{"compound": "α-cristobalite SiO2(101) with 4.9 single silanols per nm²", "system": "those unreacted O-H bonds that were held in place (3 per cell) around the step O-H* + SiPh(OMe)3 → O-SiPh(OMe)2* + MeOH, 1.6 nm² cell", "method": "finite-field PBEsol", "remark": "not checked against measurements; another conformer than in r2SCAN+rVV10; the product may have lower forms; each bond is taken as a local mode", "summed IR stretch intensity (after the step, E ⊥ surface) [km/mol]": 29}
{"compound": "TiAl", "space_group": "P4/mmm", "system": "freestanding [100]-oriented nanowire, 0.56 nm in diameter,, 4-atom-cell indexing, 6-atom axial period of stoichiometry Al3Ti3", "method": "PBEsol on rescaled r²SCAN geometries", "remark": "this method missed its lab check on elements' work functions", "electron work function [eV]": 3.72}